We ran r²SCAN on Ga_As defect near the interface between Al₂O₃ and As-terminated GaAs(001) (9.4 Å into the GaAs from interface 2, the lower As-terminated (001) face of GaAs against Al2O3, at a site bonded to 4 Ga) (remark: one site in one model; one charge is only metastable; not converged with the cell's size; the same calculation in HSE06 missed its lab check) and found that its thermodynamic charge transition level ε(+1/0) referenced to the GaAs valence band maximum is -0.18 eV.
We ran TASK on the arsenic vacancy (V_As) close to the interface of gallium-terminated GaAs(001) with HfO₂ (IF 1, upper cation-terminated (001) GaAs face against HfO₂, depth 7.6 Å in GaAs, NN: 4 Ga) (remark: one site in one model; the same calculation in HSE06 missed its lab check) and found that its thermodynamic charge transition level ε(+1/-1) referenced to the GaAs valence band maximum is 0.49 eV.